Simulation summary

PBEsol gives the band of the Si-O stretch of OH bonded to Hf and Si (one mode per cell) at the reacting site after the step O-HfBr3* + NH3 → O-HfBr2(NH2)* + HBr (earlier: HfBr4 binds at O-H and loses Br as HBr) on Q³ α-cristobalite SiO2(101) surface (4.9 SiOH nm⁻²) (cell covering 1.6 square nanometres) (remark: another conformer than in r2SCAN+rVV10; the product may have lower forms) a mean bond length ⟨r⟩ of the stretching bonds of 1.682 angstrom.
HSE06 on r2SCAN geometries predicts that a Zn atom (bonded to 4 O; 2.55 Å from the defect) at interstitial H (charge +1; as a hydroxyl; nearest metals Zn at 2.5 Å, Ga at 2.5 Å, Zn at 2.5 Å, Zn at 2.6 Å and Zn at 2.7 Å) in amorphous GaZnO_x (Ga/Zn = 1/5) (remark: such values missed their lab check; a learned potential made the glass) has a ⁶⁷Zn quadrupolar coupling constant C_Q of 24.3 MHz.